{"compound": "fluorine-terminated bixbyite-type In₂O₃(111) with a F surface density of 3.4 nm⁻²", "system": "ligand transfer F* + SiCl4 → Cl* + SiFCl3, which hands Cl to a top In atom (originally bonded to 3 O and 3 F), 1.78 nm² cell", "method": "r²SCAN+rVV10", "r(Cl-In) at the TS, bond formed [Å]": 3.89, "r(Si-F) at the TS, bond formed [Å]": 1.76, "r(Si-Cl) at the TS, bond broken [Å]": 2.26, "r(F-In) at the TS, bond broken [Å]": 2.37, "lower bound on ν‡, the imaginary frequency at the saddle point [cm^-1]": 34}
{"compound": "Ru/TiN(111) (single adatom, 1 ML NH adsorbed at next-layer N sites)", "method": "r²SCAN+rVV10", "remark": "this method missed its lab check on metal adatoms; the adatom is metastable, as it's lower once it enters or rearranges the surface; it has partly or wholly broken a bond of the surface; an idealized termination", "energy change on adsorbing an isolated atom on the surface (negative if bound) [eV]": -3.678}
{"compound": "melt-quenched amorphous InGaZnO₄ (quench rate 270 K/ps)", "system": "Ga atom (bonded to 5 O; 2.90 Å from the defect) at interstitial H (charge -1; as a hydroxyl; nearest metals Ga at 2.3 Å, Ga at 2.6 Å, In at 2.9 Å, Ga at 2.9 Å and Zn at 3.0 Å)", "method": "DFT (r2SCAN)", "remark": "not checked against measurements; a learned potential made the glass; metals trap two of the electrons, and in HSE06 such forms are almost never as stable as charge +1; includes a lasting rearrangement of the glass; without the cell's charged background, about 0.2 eV higher per unit of positive charge; with the core hole its sign may differ", "initial-state chemical shift of the Ga 1s binding energy from its mean in the defect-free film [eV]": -0.01, "Ga 1s binding energy shift in the initial-state approximation, relative to the same atom without the defect [eV]": -0.08}
{"compound": "sixfold-coordinated site on GaF₃(011̄2)", "system": "reaction GaCl* + F* + HCl(g) → GaCl2* + HF(g) at a top Ga atom (originally bonded to 6 F), 2.01 nm² cell", "method": "r²SCAN+rVV10", "remark": "not checked against measurements; a state may be metastable", "reaction energy of the ligand's uptake [eV]": 0.17}
{"compound": "gaseous CoMe", "system": "name: methylcobalt", "method": "ωB97M-V//ωB97X-D3(BJ)", "remark": "a ground state's spin is unsure", "Co 4s AO contribution to the excess-electron MO (optimized anion) [%]": 49, "C 2p AO contribution to the excess-electron MO (optimized anion) [%]": 14, "C 2s AO contribution to the excess-electron MO (optimized anion) [%]": 5, "excess-electron orbital weight outside the occupied free-atom shells (relaxed anion) [%]": 28, "RMS radius of the excess-electron orbital in the relaxed anion [Å]": 2.6}
{"compound": "free pair of neutral nitrogen and vanadium atoms", "system": "lowest electronic state found, relative to the separate atoms", "method": "scalar-relativistic r²SCAN", "remark": "not checked against measurements", "interatomic potential energy U(r) at r = 0.1 Å [eV]": 11619.9, "interatomic potential energy U(r) at r = 0.125 Å [eV]": 8128.2, "interatomic potential energy U(r) at r = 0.15 Å [eV]": 5956.5, "interatomic potential energy U(r) at r = 0.2 Å [eV]": 3453.7, "interatomic potential energy U(r) at r = 0.25 Å [eV]": 2144.9, "interatomic potential energy U(r) at r = 0.3 Å [eV]": 1413.3}
{"compound": "cubic Mo", "space_group": "Im3̄m, #229", "system": "Ag substituting for Mo at the unstable stacking fault for 1/2[11̄1] slip on (110)", "method": "PBEsol on r²SCAN geometries", "remark": "not checked against measurements", "E_seg at the site nearest the fault plane, negative for binding [eV]": -0.822}
{"compound": "solid Ga(py)Br3", "system": "molecular crystal, space group P21/c, 4 formula units per primitive cell", "method": "rev-vdW-DF2", "remark": "this method missed its lab check on differences between like compounds; this functional's sublimation energies depend on the pseudopotentials", "sublimation energy excluding zero-point and thermal contributions [kJ/mol]": 114.5, "Δ_subH at 298 K (approximated by static Δ_subE − 2RT) [kJ/mol]": 109.6, "ΔE (crystal → unrelaxed gas-phase molecules) [kJ/mol]": 121.7, "molecular relaxation energy (gas-phase minimum minus isolated molecule at its crystal geometry) [kJ/mol]": -7.1}
{"compound": "monoclinic HfZrO₄", "space_group": "Pc, #7", "system": "lanthanum at the zirconium position (LaZr), polar orthorhombic phase, Hf and Zr in alternate (001) planes, charge +1, spin 1, about C1 symmetry, nucleus: O with 2 Zr at 2.15 to 2.22 Å, 1 Hf at 2.23 Å and 1 O at 2.31 Å, with the most spin", "method": "r²SCAN on HSE06 geometries", "remark": "a lower, rearranged state exists; the defect's images may have set the spin's place; in a test radical the isotropic part was over 25% off the all-electron value", "isotropic hyperfine interaction with the oxygen-17 nucleus [MHz]": -40.5, "b(¹⁷O) in A∥ = a + 2b [MHz]": -42.6}
{"compound": "TaI₃* → TaI₂* + I* on the Si-terminated TaSi₂(101̄2) surface", "method": "rev-vdW-DF2", "d_TS(Ta-I), breaking bond [Å]": 3.48, "ν_imag of the transition state (magnitude, slab frozen) [cm^-1]": 52, "q_ads(TS), net Bader charge [e]": -0.17, "E_ZPE(TS) − E_ZPE(IS) [eV]": -0.01}
{"compound": "4-layer stack of H-MoTe2 in AbA BcB CbC AcA stacking", "system": "sites lettered from the bottom, anions in capitals", "method": "HSE06 on r²SCAN+rVV10 geometries", "remark": "not checked against measurements", "calculated band-gap energy [eV]": 1.34}
{"compound": "substrate-free ZrO₂ film with a thickness of 6 cation layers, cut parallel to the (001) plane of the polar Pca21 crystal", "system": "polar axis c, with 1 HCl taken up on each face per 27 Å² cell, faces named by its polarization as cut", "method": "r²SCAN+rVV10", "remark": "not checked against measurements; the film left that phase as it relaxed, and what it became depends on the search", "average bond distance in metal layer 1 counting from the positively polarised surface [Å]": 2.119, "average bond distance in metal layer 2 counting from the positively polarised surface [Å]": 2.137, "average bond distance in metal layer 3 counting from the positively polarised surface [Å]": 2.141, "average bond distance in metal layer 4 counting from the positively polarised surface [Å]": 2.141, "average bond distance in metal layer 5 counting from the positively polarised surface [Å]": 2.135, "average bond distance in metal layer 6 counting from the positively polarised surface [Å]": 2.138}
{"compound": "N on O's site in amorphous In-Ga-Zn oxide (In:Ga:Zn = 5:1:6)", "system": "at an O site originally bonded to Ga at 1.83 Å, Zn at 1.90 Å, In at 2.20 Å", "method": "HSE06 (relaxed in HSE06)", "remark": "a learned potential made the glass; not checked against measurements, and a related check on crystals missed; one site in one model", "ΔE_rxn of O vacancy filling (½N₂ reference, charge 0 → -1, E_F = E_C, negative when favored) [eV]": 1.40, "ΔE_rxn of O vacancy filling (½N₂ reference, charge +2 → -1, E_F = E_C, negative when favored) [eV]": 2.49}
{"compound": "cubic Pt", "space_group": "Fm3̄m, #225", "system": "substitutional palladium dopant (PdPt)", "method": "DFT-PBEsol", "remark": "this method missed its lab check", "ΔE^f (hydrostatic, ΔV/V_0 = -1.5%) [meV]": -18, "ΔE^f (hydrostatic, ΔV/V_0 = +1.5%) [meV]": 16, "formation energy relative to the unstrained crystal at -2% biaxial strain in the (111) plane [meV]": -20, "formation energy relative to the unstrained crystal at +2% biaxial strain in the (111) plane [meV]": 16, "ΔE_f at -1% strain under uniaxial stress along [100] [meV]": -2, "ΔE_f at +1% strain under uniaxial stress along [100] [meV]": 2}
{"compound": "Mo on W's site in amorphous Ru46W28N26", "system": "mean over sites", "method": "RPBE on r²SCAN geometries", "remark": "not checked against measurements; a learned potential made the glass; only 2 sites gave a value", "E_sub (vs. bulk Mo and bulk W) [eV]": -0.10}
{"compound": "gaseous AlMe2(OtBu)", "system": "name: (tert-butoxo)dimethylaluminium", "method": "ωB97M-V//ωB97X-D3(BJ)", "energy change on structural relaxation of the cation after vertical ionization [eV]": -0.54}
{"compound": "unmodified (101̄0) surface of B4-type (wurtzite) ZnO", "system": "top Zn atom (originally bonded to 3 O) carrying 1 dmae (the surface has 1 H on its O atoms; dmae = 2-dimethylaminoethoxide), 1.34 nm² cell", "method": "r²SCAN+rVV10", "net Bader charge on the Zn atom [e]": 1.28, "total Bader charge of the ligands [e]": -0.58, "displacement of the Zn atom toward the vacuum [Å]": 0.48, "shortest zinc–surface bond length [Å]": 1.91, "residual coordination number of the Zn atom to the surface": 3}
{"compound": "decomposition of chemisorbed or physisorbed CH₃N(CH₃)CCH₂ to surface-bound CH₃N(CH₃)CCH and H on Al/Ni-terminated NiAl(110)", "method": "r²SCAN+rVV10//rev-vdW-DF2", "remark": "the same calculation in rev-vdW-DF2 missed its lab check", "forward activation barrier from the adsorbed reactant [eV]": 0.81}
{"compound": "cubic GaP", "space_group": "F4̄3m, #216", "system": "antiphase domain boundary on (110), after sliding sideways from the ideal structure, under 3% tensile strain along the plane's normal, counting the work against that constant stress", "method": "PBEsol on r²SCAN geometries", "remark": "not checked against measurements", "fault energy per unit area [mJ/m²]": 492}
{"compound": "hydroxylated α-Al₂O₃(0001) (15.3 bridging OH/nm²)", "system": "band of the antisymmetric C-H stretch of CH3 bonded to Si (6 modes per cell) at the reacting site after the step O-H* + SiMe3(NMe2) → O-SiMe3* + HNMe2, 1.4 nm² cell", "method": "DFT-PBEsol", "remark": "not checked against measurements; the product may have lower forms", "absolute IR intensity A per cell (E-field perpendicular to the surface) [km/mol]": 21}
{"compound": "Co/Si-terminated CoSi(100) with adsorbed CHCHCHCHCH", "method": "rev-vdW-DF2", "remark": "this method missed its lab check", "formation energy referenced to gas-phase CH₄ and H₂ [eV]": 5.03}
{"compound": "transformation of surface-bound Mo(NH)Br₃ into surface-bound Mo(HBr)NBr₂ on the Mo/N-terminated (001) facet of β-phase Mo₂N", "method": "rev-vdW-DF2", "remark": "the program warned about an electronic state", "d_TS(N-H), breaking bond [Å]": 3.02, "TS Br···H distance (bond formation) [Å]": 1.44, "ν_imag of the transition state (magnitude, slab frozen) [cm^-1]": 105, "q_ads(TS), net Bader charge [e]": -0.82, "E_ZPE(TS) − E_ZPE(IS) [eV]": -0.11}
{"compound": "non-crystalline HfO₂ with 6.7 surface OH groups per square nanometer", "system": "reaction MoF6 → MoF5* + F* (with one of the surface's O pulled off it and onto the Mo in the product's settled form), 1.19 nm² cell, gas at 10 Pa", "method": "transition-state theory on optB88-vdW//r²SCAN+rVV10", "remark": "r2SCAN+rVV10 missed its lab check on sticking probabilities; a higher saddle may lie on the way; one patch of a glass that a learned potential made; other bonds change too", "log10 of the reverse rate constant in s⁻¹ at 250 °C": -0.2, "log10 of the fraction of impinging molecules that react at 250 °C": 0.0}
{"compound": "gaseous ZrOI2", "system": "name: diiodooxozirconium", "method": "binary-encounter-Bethe (BEB) theory on Hartree-Fock orbitals with an ωB97M-V threshold", "remark": "not checked against measurements; Hartree-Fock's electronic state may differ from DFT's", "electron-impact ionisation rate coefficient for Maxwellian electrons at kT = 2 eV [m³/s]": 5.9e-16, "electron-impact ionisation rate coefficient for Maxwellian electrons at kT = 3 eV [m³/s]": 4.7e-15, "electron-impact ionisation rate coefficient for Maxwellian electrons at kT = 5 eV [m³/s]": 2.8e-14, "electron-impact ionisation rate coefficient for Maxwellian electrons at kT = 10 eV [m³/s]": 1.3e-13}
{"compound": "Br-adsorbed Cu(111) (θ = 13.7 Br/nm², initially adsorbate-free surface)", "system": "removal of one surface atom as CuBr(g), 0.66 nm² cell", "method": "RPBE//r²SCAN+rVV10", "remark": "not checked against measurements; a rebuilt layer, which a real surface needn't reach; an upper bound", "minimum removal energy over the sites sampled, any ligands coming from the surface [eV]": 2.05}
{"compound": "the aqueous cleavage of the Si-O bond of Si(OH)3-OH by HF with acetic acid", "system": "3 further explicit waters, etchant at 1 mol/L, its parts already together, associative path", "method": "ωB97M-V/C-PCM//B3LYP-D4", "remark": "this method missed its lab check; the change with temperature is unreliable", "log10(k_Eyring/s⁻¹) per bond at 80 °C with 1 mol/L pre-associated etchant": 3.1}
{"compound": "gaseous SnF(NH2)", "system": "name: amidofluorotin", "method": "B2GP-PLYP-D3(BJ)//ωB97X-D3(BJ)", "remark": "not checked against measurements", "vertical ionisation energy (VIE) [eV]": 9.82, "adiabatic ionization energy (AIE) [eV]": 9.04, "VEA [eV]": 0.19, "adiabatic electron affinity [eV]": 0.51, "VDE of the anion [eV]": 1.04}
{"compound": "C", "space_group": "Fd-3m", "system": "Cl on C's site, charge -1, 2 unpaired electrons, no free-carrier scattering, 1e20 defects/cm³, 300 K, relaxation-time approximation", "method": "r²SCAN + T-matrix and Boltzmann transport", "remark": "this method missed its lab check on dopants that give free carriers; leaves out scattering by the defect's spin or reorientation", "cut-off frequency below which phonon modes account for 50% of the lattice heat conduction [THz]": 4.8, "cutoff phonon mean free path for 50% accumulation of κ_lat [nm]": 2000}
{"compound": "Pb/F co-substituted rutile TiO₂ (1 Ti-site Pb and 2 O-site F per 8 f.u.)", "system": "lowest arrangement found, stress-free, space group Imm2, the ideal rutile cell's axes a ≤ b", "method": "PBEsol on r²SCAN+rVV10 geometries", "remark": "not checked against measurements", "site-averaged aa component of the O Born effective charge tensor [e]": -2.76, "average Born effective charge of O along the b axis [e]": -2.76, "average dynamical effective charge of oxygen in the c direction [e]": -2.99, "site-averaged aa component of the F Born effective charge tensor [e]": -1.26, "average Born effective charge of F along the b axis [e]": -1.26, "average dynamical effective charge of fluorine in the c direction [e]": -2.28}
{"compound": "amorphous SiO2 with 4.1 OH per nm²", "system": "reaction O-H* + HfCp2Cl2 → O-Hf(C5H5)2Cl* + HCl (HfCp2Cl2 = dichlorobis(cyclopentadienyl)hafnium) at a full inhibitor layer of acetic acid (bound by AcOH + OH* → C2H3O2* + H2O; 3.4 per nm²), 1.45 nm² cell, gas at 10 Pa", "method": "transition-state theory on r²SCAN+rVV10", "remark": "not checked against measurements; a spectator ligand has slipped on or left its metal; an unconfirmed saddle; one patch of a glass that a learned potential made; the slab has a lower form; with estimated vibrations", "log10 of the site-normalised net rate (s⁻¹) at 150 °C, parallel reactions not considered": -24.8, "log10 of the site-normalised net rate (s⁻¹) at 250 °C, parallel reactions not considered": -20.7, "log10 of the site-normalised net rate (s⁻¹) at 350 °C, parallel reactions not considered": -17.8}
{"compound": "Co₂₀Si₈₀ in amorphous form", "system": "melt-quenched, atoms at rest", "method": "LDA + Kubo-Greenwood on PBEsol geometries", "remark": "the same calculation in r2SCAN missed its lab check on glasses; such Si-rich glasses come out far too low; not fully relaxed; a learned potential made the glass", "zero-temperature resistivity [μΩ cm]": 196}
{"compound": "tetragonal Nb₃Si", "method": "optB88-vdW//rev-vdW-DF2", "remark": "not checked against measurements", "formation free energy at 200 °C including harmonic vibrational contributions [eV/atom]": -0.358, "formation free energy at 300 °C including harmonic vibrational contributions [eV/atom]": -0.353, "formation free energy at 400 °C including harmonic vibrational contributions [eV/atom]": -0.348}